Simulation summary

- OH-terminated α-cristobalite SiO₂(101) with 4.9 single Si-OH groups per nm², band of the antisymmetric Si-O stretch of O bonded to two Si (one mode per cell) at the reacting site before the step O-SiMe3* + MgCp2 → O-Mg(C5H5)* + Si(C5H5)Me3 (earlier: SiMe3(NMe2) binds at O-H and loses NMe2 as HNMe2), 1.6 nm² cell: GGA-PBEsol (remark: not checked against measurements; rough, from few k-points) sum of the two in-plane components of the infrared intensity per cell 10 km/mol